DFT results

amorphous In-Ga-Zn-O (In:Ga:Zn = 2:2:1), O atom (bonded to 1 In, 1 Ga and 2 Zn at 1.96 to 2.14 Å), quenched structure 5, no defects; HSE06 on r2SCAN geometries (remark: such values missed their lab check; a learned potential made the glass); ¹⁷O NMR quadrupolar coupling parameter C_Q: 3.30 MHz
reaction 2 Al(CH3CH(CH2)CH3)3(g) + 1/2 [RhCl(PF3)2]2(g) → RhAl(s) + Al(CH3CH(CH2)CH3)2Cl(g) + 4 CH3C(CH2)CH3(g) + 2 PF3(g) + 2 H2(g); ωB97M-V with measured sublimation enthalpies and rev-vdW-DF2's formation energy of the solid (remark: this method missed its lab check); ΔrH(298 K): -0.01 eV
hydroxylated monoclinic ZrO2(-111) with 4.5 bridging OH nm⁻², reaction BuPO3H2* → BuPO3H2 at a full inhibitor layer of butylphosphonic acid (bound by BuPO3H2 + OH* → PC4H10O3* + H2O; 4.5 per nm²), 1.33 nm² supercell; rev-vdW-DF2//r2SCAN+rVV10 (remark: r2SCAN+rVV10 missed its lab check on layers' densities and losses); reaction energy with products at infinite separation: 1.94 eV
body-centered cubic Nb; PBEsol + Boltzmann transport (remark: the mean free path is too short for Boltzmann transport to be reliable); ρph(295 K): 15.8 micro-ohm cm; ρph(373 K): 20.2 micro-ohm cm; ρph(673 K): 36.4 micro-ohm cm
gaseous SiF(OH)3, name: fluorotrihydroxysilane; ωB97M-V//ωB97X-D3(BJ) (remark: not checked against measurements); ionization energy without geometry relaxation: 12.27 eV; IE_ad: 11.39 eV
bare (100)-oriented silicon surface with asymmetric dimers in a primitive (2×2) pattern, C atom (in C4H10AlO; bonded to 3 H and Al) of reacted AlMe2(OiPr) (split into C4H10AlO (on Si) and CH3 (on Si)), surface coverage 0.85 nm⁻²; HSE06 ΔSCF on r2SCAN+rVV10 geometries (remark: not checked against measurements; other products may be lower); C 1s photoelectron binding-energy shift ΔEb, taking C bonded to 3 H and Al in gaseous Me2Al(O-i-Pr) as zero: -0.51 eV
the gas-phase reaction SiH3N(C(CH3)(NCH3))(CH3) → SiHN(C(CH3)(NCH3))(CH3) + H2; PBE0-D3(BJ); imaginary frequency of the transition state (magnitude): 1222 cm⁻¹; shortest Si-H distance in the transition state (breaking bond): 1.526 Å; longest Si-H distance in the transition state (breaking bond): 1.764 Å; transition-state H–H distance for the bond being formed: 1.187 Å
B-Ta2O5 in C2/c, Li on Ta's site; r²SCAN (remark: the spin is unsure; this charge state isn't settled); Li local moment for q = +2 (PAW sphere): -0.01 Bohr magnetons; Li local moment for q = +1 (PAW sphere): 0.00 Bohr magnetons; Li local moment for q = -1 (PAW sphere): 0.00 Bohr magnetons
cyclopentadienyl on the Mo(321) surface, surface cell area 1.67 nm²; RPBE//rev-vdW-DF2 (remark: not checked against measurements); integral formation energy per adsorbate at 4.2 nm⁻², CH4(g)/H2(g) references: 6.25 eV
gaseous Ir(MeCp)(CO), name: carbonyl(methylcyclopentadienyl)iridium; binary-encounter-Bethe (BEB) theory on Hartree-Fock orbitals with an ωB97M-V threshold (remark: not checked against measurements; Hartree-Fock's electronic state may differ from DFT's; a ground state's spin is unsure); maximum of the total ionization cross section σ_ion(E) for electron collisions: 21.3 Å²; electron ionization (EI) cross-section peak energy: 78 eV
Mo at the Σ3(111)[1-10] coherent twin boundary in fcc Cu, with 1.51 solute atoms per square nanometre; PBEsol (remark: the same calculation in r2SCAN missed its lab check; the solute's site lies off the boundary plane); min. E_seg, E(most stable segregation site) − E(most stable site in bulk Cu): -0.02 eV
gaseous BMe2(NHMe)⁺, doublet, cation of: dimethyl(methylamino)borane; ωB97X-D3(BJ); B Hirshfeld charge: 0.29 e; Hirshfeld charge on each CH3 ligand: 0.07 e; Hirshfeld charge on the methylamido ligand: 0.57 e; Hirshfeld spin on B: 0.04; sum of Hirshfeld atomic spin populations within each CH3 ligand: 0.05; Hirshfeld spin population on the methylamido ligand: 0.85
bare Ru(0001), tetrakis(dimethylamido)hafnium adsorbed on a full inhibitor layer of isopropanol (bound by iPrOH → C3H7O* + ½ H2; 3.8 per nm²), less one molecule per cell,, 1.57 nm² cell; optB88-vdW//r2SCAN+rVV10 (remark: not checked against measurements; it binds more strongly between the inhibitors; the inhibitors move aside, over an unknown barrier); molecular E_ads, negative for exothermic adsorption: -0.46 eV
initially bare TiN(100), after adsorbing 16.8 Br per nm², reaction HBr(g) → Br(surface) + 1/2 H2(g), 0.71 nm² cell; RPBE//r2SCAN+rVV10 (remark: not checked against measurements; a rebuilt layer, which a real surface needn't reach; the slab may be too thin); mean reaction energy between zero coverage and this coverage: -0.16 eV
reaction Ni(iPr-dad)* → Ni* + iPr-dad* on Ni(111), iPr-dad: 1,4-diisopropyl-1,4-diazabutadiene; RPBE//rev-vdW-DF2; ETS − EIS, with the adsorbed reactant as initial state: 0.90 eV
β-Ga2O3 (C2/m) containing Ge_Ga defects at 6.3×10²⁰ cm⁻³ (1.67% of all Ga sites), periodic neutral impurity centers of C1h symmetry, 4 O in the first coordination shell, pristine r2SCAN lattice vectors, non-SOC calculation; LAK on r2SCAN geometries (remark: the same calculation in HSE06 missed its lab check; another form is close in energy, and other methods may prefer it); calculated Eg(charged) − Eg(neutral) for the undoped host with as many extra electrons in jellium: -0.003 eV; increase in the absorption threshold energy on adding the same number of electrons to the undoped host in jellium: 0.826 eV; electron optical effective mass (undoped host, same electron concentration, jellium background): 0.393 m_0; unscreened ωp of the jellium-compensated pristine host at equal electron concentration: 1.49 eV
4H-SiC, copper substitutional on carbon (Cu_C), 4H polytype, quasi-cubic C site, charge q = 0, spin moment 3 μB, isotropic average; PBEsol (partly with r2SCAN force constants) + T-matrix and Boltzmann transport (remark: the same calculation in r2SCAN missed its lab check; leaves out scattering by the defect's spin or reorientation; rough, as it's largely extrapolated to long waves; from a small supercell, whose images affect the defect strongly); kL (300 K, defect conc. 1e21 cm⁻³): 58.4 W m-1 K-1
substitutional C at the Si site near the interface between SiO2 and the polar faces of 4H-SiC, 3.2 Å deep in 4H-SiC, interface 1, Si-face (0001) 4H-SiC/SiO2; TASK (remark: one site in one model; one charge is only metastable; the same calculation in HSE06 missed its lab check); trap energy ET − EV for the +1/0 transition, with EV of 4H-SiC: -0.44 eV
Al1 Cu3 in Pmmn, in the setting with a < b; r²SCAN; a: 4.1873 Å; unit-cell parameter b: 5.1386 Å; c lattice constant: 4.4771 Å
amorphous SiO2 after drying, with exposed, strained Si and a free OH coverage of 1.4 per nm², SiH4 adsorbed, 1.45 nm² supercell; r2SCAN+rVV10 (remark: one patch of a glass that a learned potential made; the slab has a lower form); μ_cell(after adsorption) − μ_cell(before adsorption), positive for the positive end outward: 0.03 e Å; ZPE correction to E_ads: 0.04 eV; harmonic adsorption entropy at 250 °C and 1 bar: -106 J/(mol K)
ZnCl2 on Ir(111); r2SCAN+rVV10//rev-vdW-DF2 (remark: the same calculation in rev-vdW-DF2 missed its lab check); surface binding energy of the adsorbate, Eb (negative if bound): -2.19 eV; E_form (ref. Zn(s), HCl(g), H2(g)): -2.92 eV
amorphous In-Ga-Zn-O (In:Ga:Zn = 1:1:2), O atom (of a hydroxyl; neighbours Zn at 2.08 Å (which has 5 O), Zn at 2.10 Å (4 O), In at 2.35 Å (3 O); H at 0.969 Å; 0.97 Å from the defect) at interstitial H (charge -1; as a hydroxyl; nearest metals Zn at 2.3 Å, Zn at 2.5 Å, Zn at 2.6 Å, In at 2.9 Å and Zn at 2.9 Å); HSE06 on r2SCAN geometries (remark: such values missed their lab check; a learned potential made the glass; it may ionize in a larger cell; metals trap two of the electrons, and in HSE06 such forms are almost never as stable as charge +1; includes a lasting rearrangement of the glass); ¹⁷O NMR quadrupolar coupling parameter C_Q: -6.77 MHz; quadrupolar asymmetry: 0.46
HF-treated amorphous HfO2 (bare before treatment, 7.5 HF/nm² adsorbed), 1.20 nm² surface cell; r2SCAN+rVV10 (remark: a rebuilt layer, which a real surface needn't reach; from a provisional projection; one patch of a glass that a learned potential made); mean ICOHP in the starting surface of the oxygen–hafnium back bonds that remain intact, surface O subsequently bonded to 1 added H: -6.05 eV; ⟨ICOHP⟩ of intact O–Hf backbonds, after modification, surface O with 1 added H: -4.19 eV
dissociative electron attachment to gas-phase AsOBr yielding AsBr⁻ + O; B2GP-PLYP-D3(BJ)//ωB97X-D3(BJ) (remark: not checked against measurements); 0 K thermochemical threshold energy: 3.82 eV